Computed values

ZrTiPd (space group P4/nmm, tetragonal) was studied in EAM (force field) (remark: doubtful: it relaxed to a cell whose proportions differ from the given one's by over 8%), where its elastic modulus C44 equals 66.34 GPa, its Hill-averaged Poisson ratio equals 0.404, its aggregate compressional wave velocity VP equals 4.858 km/s, its transverse wave speed cT in a polycrystalline solid equals 1.954 km/s and its Debye temperature derived from elastic moduli equals 246.9 K.

A (11-20)-oriented surface of MnNiSn (space group P63/mmc, hexagonal) (8.6 Å thick) was studied in DFT-PBEsol, where its workfunction equals 4.7 eV.

Within r²SCAN+D3(BJ)+SOC, substitutional aluminum on the gallium site (Al_Ga) in YAu2Ga2 (space group I4/mmm, tetragonal) (1/10 substitution) (remark: doubtful: it includes the strain energy of another functional's geometry) is found to have a substitution energy E_sub of -0.3 eV.

Within BEEF-vdW, a neutral zinc vacancy defect (Vac_Zn) in Ba4Rh2AuZn (space group P-6m2, hexagonal) (32-atom supercell) is found to have a density of states within about 0.4 eV of the Fermi energy of 0.753 states/eV per atom.

A neutral Hf-on-Bi antisite in MgHfNi2Bi2 (space group Fdd2) (24-atom cell, from the pure elements) was studied in DFT-HSE06 (remark: doubtful: it includes the strain energy of another functional's geometry), where its defect formation energy equals 2.4 eV.

Within DFT-r2SCAN, a (100)-oriented surface of K2LiScCl6 (space group I4/m, tetragonal) (6.9 Å thick) is found to have an electron affinity (EA) of 2.4 eV.

Within vdW-DF3-opt1, a (110)-oriented surface of NiCuZnAl (space group F-43m, cubic) (8.2 Å thick) (remark: doubtful: it includes the strain energy of another functional's geometry) is found to have a surface energy σ of 1.6 J m⁻².

CoNi2Pt2Pd (space group I-4m2) was studied in DFT-HSE06, where its calculated bandgap equals 0.0 eV.

Within PBEsol+DMFT, NaFeO6I (space group P312, trigonal) is found to have a calculated bandgap of 0.4 eV.

HfZn3Ga3 (space group R-3m, rhombohedral) was studied in DFT-r2SCAN, where its elastic modulus C33 equals 152.8 GPa, its elastic modulus C44 equals 37.54 GPa, its Hill-averaged Poisson ratio equals 0.254, its aggregate compressional wave velocity VP equals 4.478 km/s, its transverse wave speed cT in a polycrystalline solid equals 2.572 km/s and its Debye temperature derived from elastic moduli equals 326.3 K.

A sheet of MgCd2Cl6 (space group C2/m) (3 layers) was studied in HSEsol, where its calculated bandgap equals 5.2 eV.

Within DFT-PBEsol, La6Co2N (space group C2/m) is found to have a lattice constant a of 14.80 Å, a cell parameter along the b axis of 3.860 Å, a unit cell dimension c of 8.964 Å, a D_calc of 6.477 g/cm3, an average nearest-neighbor distance ⟨dNN⟩ of 2.517 Å and a cell angle beta (conventional cell) of 104.9 °.

A neutral gallium vacancy defect (Vac_Ga) (site 1 of 5) in InGa5P4As2 (space group Pm, monoclinic) (24-atom supercell, referenced to the pure elements) was studied in AM05 (remark: doubtful: it includes the strain energy of another functional's geometry), where its defect formation energy equals 3.7 eV.

Within r²SCAN+D3(BJ), substitutional phosphorus on the arsenic site (P_As) in monazite-type lanthanum arsenate (1/4 substitution) (remark: doubtful: it includes the strain energy of another functional's geometry) is found to have a substitution energy E_sub of -4.1 eV.

Na5BrI4 (space group I4/mmm, tetragonal) was studied in DFT-HSE06, where its calculated width of the largest electronic gap close to EF equals 4.647 eV and its calculated HOMO-LUMO gap equals 4.647 eV.

BaAuIn2Si (space group I4mm, tetragonal) was studied in PET-MAD-S 1.6 (machine-learned potential), where its bulk modulus equals 58 GPa.

Within DFT-r2SCAN, a neutral Al vacancy (site 2 of 4) in GaAl7As8 (space group Amm2) (64-atom cell) is found to have a net magnetic moment of the simulation cell (spin only) of 3 Bohr magnetons and a maximum atom-resolved spin moment of 0.325 Bohr magnetons.

Within DFT-HSE06, a sheet of GeTe (space group P3m1) (1 layer) (remark: doubtful) is found to have an electron affinity (EA) of 3.4 eV. As measured, GeTe (R3m) has an electron affinity of 4.2 eV (2e+20 carriers per cm³, from Al-Al2O3-GeTe junction, tunnelling).

Substitutional gold on the manganese site (Au_Mn) in tau-manganese aluminum (1/16 substitution) was studied in DFT-r2SCAN (remark: doubtful), where its net magnetic moment of the simulation cell (spin only) equals 40.68 Bohr magnetons.

The (110) surface of Sc3RuPt2 (space group P4/mmm) (7.0 Å film) was studied in DFT-HSE06, where its workfunction equals 3.9 eV.

Substitutional oxygen on the nitrogen site (O_N) (site 7 of 7) in Hf4Ti3N7 (space group R3m, rhombohedral) (with 14.3% oxygen) was studied in DFT-r2SCAN, where its density of states within about 0.4 eV of the Fermi energy equals 0.377 states/eV per atom.

CaAl2B2O7 (space group R-3c, rhombohedral) was studied in WC, where its calculated bandgap equals 5.0 eV.

Within DFT-HSE06, V4AuCuC2 (space group P-6m2, hexagonal) (remark: doubtful: it includes the strain energy of another functional's geometry) is found to have an E_f of -0.4 eV atom⁻¹.

A neutral F interstitial in CdFe2O4 (space group I41/amd) (28-atom cell) was studied in DFT-HSE06, where its calculated width of the largest electronic gap close to EF equals 1.600 eV, its calculated HOMO-LUMO gap equals 1.600 eV, its net magnetic moment of the simulation cell (spin only) equals 1 Bohr magnetons and its maximum atom-resolved spin moment equals 4.150 Bohr magnetons. As measured, CdFe2O4 (Fd-3m) has a band gap of 2.3 eV (n-type).

Within DFT-PBEsol, TlZnCl3 (space group C2/m, monoclinic) is found to have a lattice constant a of 12.04 Å, a cell parameter along the b axis of 9.315 Å and a unit cell dimension c of 4.853 Å.

In2AlPAs2 (space group I-4m2, tetragonal) was studied in DFT-PBEsol, where its elastic modulus C13 equals 50.27 GPa, its elastic modulus C33 equals 91.82 GPa, its elastic modulus C44 equals 42.66 GPa, its Hill-averaged Poisson ratio equals 0.285, its theoretical Vickers hardness (Hv, empirical model) equals 4.889 GPa and its aggregate compressional wave velocity VP equals 4.754 km/s.

Ca2TiSiSe2O12 (space group C2, monoclinic) was studied in DFT-PBEsol, where its CaTiSeO6–CaSiSeO6 mixing energy (P312 endmembers as reference) equals 4.420 meV/atom.

Within DFT-PBEsol, Ti2Cu3Al (space group Cmmm, orthorhombic) is found to have a volume of 14 A^3/atom.

Within DFT-HSE06, a neutral gallium vacancy defect (Vac_Ga) (site 3 of 3) in Ga6Al2As7Sb (space group Pmm2, orthorhombic) (32-atom supercell, referenced to the pure elements) (remark: doubtful: it includes the strain energy of another functional's geometry) is found to have a defect formation energy of 3.8 eV.

K2BF6 (space group Cm, monoclinic) was studied in DFT-HSE06 (remark: doubtful: it includes the strain energy of another functional's geometry), where its E_f equals -2.6 eV atom⁻¹.

A neutral Y vacancy (next to 3 Si and 3 Te) in Y6Si2SbTe3 (space group P-1) (36-atom cell, from the pure elements) was studied in DFT-r2SCAN, where its defect formation energy equals 4.5 eV.

Substitutional bismuth on the tantalum site (Bi_Ta) in TaWSSe3 (space group P-6m2, hexagonal) (1/6 substitution) was studied in DFT-HSE06, where its density of states within about 0.4 eV of the Fermi energy equals 0.266 states/eV per atom.